{"compound": "Ba2CdO3 (barium cadmium oxide)", "space_group": "No. 139", "method": "DFT (r2SCAN)", "direction-averaged hole mass m_h (harmonic mean) [mₑ]": 1.037, "Voigt–Reuss–Hill shear modulus [GPa]": 30.39, "E_VRH [GPa]": 78.90, "stiffness matrix element C11 [GPa]": 109.0, "stiffness matrix element C12 [GPa]": 48.17}
{"compound": "CrO (chromium oxide)", "space_group": "No. 131", "system": "-0.8% biaxial strain parallel to (001)", "method": "TASK", "remark": "doubtful", "direction-averaged hole mass m_h (harmonic mean) [mₑ]": 2.921}